DFT results

1. superlattice extrinsic stacking fault on (1 1 1) with displacement vector 1/3[-1 -1 2] on each of two planes in L12 Al3Li: DFT-r2SCAN excess volume per unit area 0.02 Å, d$_{min}$(Li-Li) 4.00 Å, minimum Li–Al separation 2.83 Å, d$_{min}$(Al-Al) 2.81 Å
2. asymmetric 40.5° grain boundary (5 -14 3)/(-5 -13 6) (Σ23) in fcc Au: DFT-r2SCAN excess volume per unit area 0.38 Å, d$_{min}$(Au-Au) 2.68 Å
3. asymmetric 46.8° grain boundary (1 -12 8)/(14 -3 2) (Σ19) in fcc Ir: DFT-r2SCAN excess volume per unit area 0.34 Å, d$_{min}$(Ir-Ir) 2.47 Å
4. asymmetric 27.8° grain boundary (2 -8 7)/(-10 4 1) (Σ13) in fluorite CoSi2: DFT-r2SCAN (remark: a lower structure may exist) excess volume per unit area 0.20 Å, d$_{min}$(Si-Si) 2.30 Å, minimum Si–Co separation 2.13 Å, d$_{min}$(Co-Co) 2.52 Å
5. asymmetric 32° ($\bar{3}$ $\bar{2}$ 3)/($\bar{1}$ $\bar{3}$ 8) GB in θ-phase CuAl$_2$: DFT-r2SCAN excess volume per unit area 0.01 Å, d$_{min}$(Al-Al) 2.61 Å, minimum Al–Cu separation 2.35 Å, d$_{min}$(Cu-Cu) 2.37 Å
6. Al-rich antiphase boundary on (1 1 1) with displacement vector 1/2[1 0 0] in fluorite PtAl2: DFT-r2SCAN excess volume per area (against the perfect crystal with as many atoms) 0.46 Å, d$_{min}$(Al-Al) 2.92 Å, minimum Al–Pt separation 2.47 Å, d$_{min}$(Pt-Pt) 4.16 Å
7. asymmetric 33.6° grain boundary (-2 -13 5)/(-3 -3 2) (Σ33) in CsCl-type IrAl: DFT-r2SCAN (remark: a lower structure may exist) excess volume per unit area 0.49 Å, d$_{min}$(Al-Al) 2.56 Å, minimum Al–Ir separation 2.44 Å, d$_{min}$(Ir-Ir) 2.55 Å
8. the asymmetric 59° grain boundary (-9 3 4)/(7 -1 -16) in C11b WSi2: DFT-r2SCAN (remark: a lower structure may exist) excess volume per unit area 0.37 Å, d$_{min}$(Si-Si) 2.31 Å, minimum Si–W separation 2.35 Å, d$_{min}$(W-W) 2.86 Å
9. asymmetric 22° (10 $\bar{9}$ $\bar{1}$ 7)/(5 $\bar{1}$1 6 7) grain boundary in hcp Ru: DFT-r2SCAN excess volume per unit area 0.27 Å, d$_{min}$(Ru-Ru) 2.38 Å
10. NiAl grain boundary (CsCl prototype, asymmetric tilt, rotation axis [110], rotation angle 90.0°, GB planes ($\bar{1}$ 1 0)/(0 0 $\bar{1}$)): DFT-r2SCAN excess volume per unit area 0.36 Å, d$_{min}$(Al-Al) 2.58 Å, minimum Al–Ni separation 2.25 Å, d$_{min}$(Ni-Ni) 2.33 Å
11. the asymmetric 30° grain boundary (-1 -5 7)/(1 -7 5) in C54 TiSi2, with a the shortest axis and c the longest: DFT-r2SCAN excess volume per unit area 0.20 Å, d$_{min}$(Si-Si) 2.24 Å, minimum Si–Ti separation 2.43 Å, d$_{min}$(Ti-Ti) 3.06 Å
12. asymmetric 61.9° grain boundary (1 -5 5)/(-7 -1 1) (Σ17) in fcc Ag: DFT-r2SCAN excess volume per unit area 0.24 Å, d$_{min}$(Ag-Ag) 2.74 Å